Calculated properties

When the exchange reaction ScCl3(g) + Al(C2H5)3(g) → Sc(C2H5)Cl2(g) + Al(C2H5)2Cl(g) is calculated with PW6B95-D3(BJ)//ωB97X-D3(BJ) (remark: not checked against measurements), the ΔrH(298 K) is 20.4 kJ/mol.